Simulation summary

Formula & Case & Functional & Remark & Zero-point correction to the adsorption energy before reaction [eV] \\
\hline
α-cristobalite SiO2(101) with 4.9 single silanols per nm² & reaction O-GeCl3* + Sb(SiMe3)3 → O-GeCl2(Sb(SiMe3)2)* + SiMe3Cl (ligand swap with a co-reactant; following O-H* + GeCl4 → O-GeCl3* + HCl; the grafted Ge is bonded to one O of the surface), 1.63 nm² cell & r2SCAN+rVV10 & that state lies past the path's highest saddle & -0.01 \\